First-principles data

| crystal | symmetry | case | theory | average volume per atom [Å^3/atom] |
|---|---|---|---|---|
| LuPdGe | P63mc | - | AM05 | 18 |
| Pb2SSe | R-3m | -1% [1-100] uniaxial strain | LDA | 26 |